Ag₅Ir₂ in C2/m, monoclinic was studied in r2SCAN meta-GGA, where its formation energy from the elements equals 0.34 eV atom⁻¹.
Within DFT-LDA, SSe₂TeZn₄ in I-4, tetragonal (remark: doubtful: it includes the strain energy of another functional's geometry) is found to have a formation energy from the elements of -0.63 eV atom⁻¹.
Within DFT (PBEsol), ScSiY in P4/nmm, tetragonal is found to have a formation energy from the elements of -0.69 eV atom⁻¹.
Within SCAN, FrLuTe2 in P63/mmc is found to have a formation energy from the elements of -1.44 eV atom⁻¹.
Ag₂BeSeSnTe₃ in P1, triclinic was studied in HSE06 hybrid DFT, where its formation energy from the elements equals -0.34 eV atom⁻¹.
Mg₂Rb₂SnTe₄ in C2/m, monoclinic was studied in r2SCAN meta-GGA, where its formation energy from the elements equals -0.99 eV atom⁻¹.
Within PET-OMAD-S (machine-learned potential), CdS₄SeZn₄ in R3m, rhombohedral is found to have a formation energy from the elements of -0.73 eV atom⁻¹.
Within SCAN, Au₂CdSr in R-3m, rhombohedral is found to have a formation energy from the elements of -0.68 eV atom⁻¹.
Within HSE06 hybrid DFT, Pb₄Se₄TeZn in I4/m, tetragonal (remark: doubtful: it includes the strain energy of another functional's geometry) is found to have a formation energy from the elements of -0.52 eV atom⁻¹.
Within PBEsol+D3, kesterite copper cadmium germanium selenide in I-4, tetragonal is found to have a formation energy from the elements of -0.30 eV atom⁻¹.
HfPt₂S₈Zr in C2/m, monoclinic was studied in DFT-LDA (remark: doubtful: it includes the strain energy of another functional's geometry), where its formation energy from the elements equals -1.11 eV atom⁻¹.
Within PET-OMAD-S (machine-learned potential), KSiH₃ (potassium silyl) in P2₁/m, monoclinic is found to have a formation energy from the elements of -0.16 eV atom⁻¹.
Within r2SCAN meta-GGA, Ag₂In₂SSe₃ in C2, monoclinic is found to have a formation energy from the elements of -0.55 eV atom⁻¹.
Within DFT-LDA, AlAsPSc in R3m, rhombohedral (remark: doubtful: it includes the strain energy of another functional's geometry) is found to have a formation energy from the elements of -0.67 eV atom⁻¹.
Within PET-OMAD-S (machine-learned potential), C₂N₂NbTi₃ in P4mm, tetragonal is found to have a formation energy from the elements of -1.38 eV atom⁻¹.
Within MS0, K4ICl7 in P1 (remark: doubtful: it includes the strain energy of another functional's geometry) is found to have a formation energy from the elements of -1.35 eV atom⁻¹.
Within rSCAN, HfScZn₂ in Fm-3m, cubic is found to have a formation energy from the elements of -0.29 eV atom⁻¹.
Within PET-OMat-S (machine-learned potential), Mo5Ru3 in Cmmm is found to have a formation energy from the elements of 0.16 eV atom⁻¹.
Ag₂AlInS₃Se in P1, triclinic was studied in DFT-LDA, where its formation energy from the elements equals -0.61 eV atom⁻¹.
HKNaP in P3m1, trigonal was studied in r²SCAN+D3(BJ)-ATM, where its formation energy from the elements equals -0.44 eV atom⁻¹.
CuLaSe₂ in R-3m, rhombohedral was studied in DFT-LDA, where its formation energy from the elements equals -1.04 eV atom⁻¹.
In₅LaRh in P4/mmm, tetragonal was studied in SCAN, where its formation energy from the elements equals -0.61 eV atom⁻¹.
Within DFT (PBEsol), AsBa₂Ca₄P₂Sb in I4mm, tetragonal is found to have a formation energy from the elements of -1.03 eV atom⁻¹.
Within DFT (PBEsol), HgMgSeTe in Cm, monoclinic is found to have a formation energy from the elements of -0.60 eV atom⁻¹.